Simulation summary

Crystal & Space group & System & Functional & Remark & Result & experiment \\
\hline
Pd3Se & #63 & - & MACE-MPA-0 (machine-learned potential) & - & lowest optical-branch frequency at the BZ center (negative for an imaginary mode) 28.03 1/cm & - \\
FeRuNaP2 & #5 & - & WC & doubtful: it includes the strain energy of another functional's geometry & energy difference ΔE with respect to the I-4m2 ordered configuration -15.16 meV atom⁻¹ & - \\
AlRuZr4C2 & #187 & P = 12 GPa & DFT-PBEsol & - & DOS near EF (about ±0.2 eV) 0.585 states/eV per atom & - \\
hydrogen bromide phase III & #36 & ε_biax = +2.4% in the (001) plane & rev-vdW-DF2 & - & reciprocal of the direction-averaged inverse hole effective mass 1.267 m_e; total energy per atom referenced to zero strain 0.504 meV atom⁻¹; ⟨σ∥⟩ (tension positive) 0.212 GPa & - \\
Co4IrZr & #216 & uniaxially strained by +1.5% along [001] & DFT (r2SCAN) & - & DOS near EF (about ±0.2 eV) 0.839 states/eV per atom; spin polarization near the Fermi level -44.89 %; maximum atom-resolved spin moment 1.873 Bohr magnetons; mL (most magnetic element) 0.069 Bohr magnetons; total energy per atom referenced to zero strain 1.986 meV atom⁻¹; uniaxial stress (tension positive) 3.032 GPa & - \\
hexagonal Ge2Bi2Te5 & - & ε_biax = -0.8% in the (0001) plane & r2SCAN+rVV10 & - & strain perpendicular to the (0001) plane 0.787 % & - \\
Co4IrNiAl6 & P4mm & - & SevenNet-l3i5 (machine-learned potential) & without LO-TO splitting & highest-frequency Γ mode without LO–TO splitting 383 1/cm & - \\
W2Si3C5 & #44 & - & DFT (r2SCAN) & - & longest C bond length in the first coordination shell 2.180 angstrom & - \\
A-type Y2O3 & P-3m1 & -2.4% uniaxial strain along [1-100] & mBJ & - & calculated lowest direct band-gap energy E_dir 6.067 eV & unstrained Y2O3 (Ia-3): band gap 5.5 eV \\
HfLiNO & #59 & - & DFT (r2SCAN) & doubtful & reciprocal of the direction-averaged inverse hole effective mass 0.428 m_e & - \\
FePdS2 & P-6m2 & - & BEEF-vdW & doubtful & mean atomic volume 16.2 A^3/atom & - \\
Sc2SbO2 & #139 & - & optB88-vdW & - & DOS near EF (about ±0.2 eV) 0.124 states/eV per atom & - \\